We ran r²SCAN on Sr3IrO6 in R-3c, No. 167 and found that its min. optical phonon freq. (Γ point) is 85 1/cm and its ω_max(Γ) without LO-TO splitting is 704 1/cm. We ran r²SCAN on PbTiI6 in C2/c, No. 15 and found that its r2SCAN electronic dielectric constant is 7.43. When Y2Bi12GeRuO24 in R-3, No. 148 is calculated with r²SCAN, the formation energy is -1.6 eV atom⁻¹. When Mg3SeS2 in Cc, No. 9 is calculated with r2SCANh, the magnetic moment is 0.0 Bohr magnetons per atom. We ran r²SCAN on KTaSi2O7 in P4/mbm, No. 127 and found that its mass per unit volume is 4.22 g cm⁻³, its formation energy ΔEcp relative to the most competing phases is 0 meV atom⁻¹ and its atomisation energy per atom is 6.46 eV atom⁻¹. When Ag15ScInP15N32 in I-4, No. 82 is calculated with r2SCANh, the calculated bandgap energy is 2.9 eV. When Tm2Pt in Pnma, No. 62 is calculated with r²SCAN, the modulus of rigidity is 27 GPa and the E is 74 GPa. We ran r2SCAN+rVV10 on the (111) facet of PbLaS in P4/nmm, No. 129 (remark: perhaps lowered by a distortion) and found that its surface energy per unit area is 0.7 J m-2. When Na7O2(PO4) in Cm is calculated with PBEsol, the compression modulus is 42 GPa. We ran r²SCAN on the (211) facet of BaAg2O4 in I4_1/a, No. 88 and found that its surface energy per unit area is 1.1 J m-2. We ran r2SCAN+U on BeNiP2O7 in C2, No. 5 and found that its V/N is 10 Å³/atom. We ran r2SCAN+rVV10 on In5Te in P-3m1, No. 164 and found that its formation energy is -0.1 eV atom⁻¹. When NaY6Zr2N9 in R3m, No. 160 is calculated with r²SCAN, the magnetic moment is 0.0 Bohr magnetons per atom. When Ca3FeScSi3O12 in Ia-3, No. 206 is calculated with r2SCAN+U, the formation energy is -3.3 eV atom⁻¹. When BeCd7Si8As12P4 in P1, No. 1 is calculated with B3LYP, the magnetic moment is 0.0 Bohr magnetons per atom. When the (10-14) facet of Ac2FeAlO6 in R-3, No. 148 is calculated with r2SCAN+U, the surface energy per unit area is 1.4 J m-2.